Computed values

* SiCl4* → SiCl3* + Cl*, Ni/Si-terminated NiSi(111), 1.9 Me-amd nm⁻² precoverage, 1.54 nm² cell, Me-amd: N,N'-dimethylacetamidinate: harmonic transition-state theory on r²SCAN+rVV10//rev-vdW-DF2 (remark: the same calculation in rev-vdW-DF2 missed its lab check on clean surfaces' barriers; the search may have missed a lower arrangement of the layer; the saddle is mainly another motion than the bond's breaking; may be too fast, as any rise to the separated fragments isn't counted) log10 of the forward rate constant in s⁻¹ (200 °C) 4.3, log10 of the forward rate constant in s⁻¹ (300 °C) 5.8, log10 of the forward rate constant in s⁻¹ (400 °C) 6.8, log10 of the reaction probability per collision from the gas (300 °C, if the layer doesn't block it) -5.5
* interstitial Ga near the interface of amorphous HfO2 on amorphous In3GaZn2O8, 3.5 Å into the amorphous HfO2 from interface 1, bonded to 5 O at charge +3, bonded to 1 Hf + 3 O at charge +1: DFT (r2SCAN) (remark: one site in one model; one charge is only metastable; not converged with the cell's size; the same calculation in HSE06 missed its lab check) transition level above valence band of amorphous In3GaZn2O8 (+3/+2) 2.43 eV, transition level above valence band of amorphous In3GaZn2O8 (+3/+1) 1.93 eV, transition level above valence band of amorphous In3GaZn2O8 (+2/+1) 1.44 eV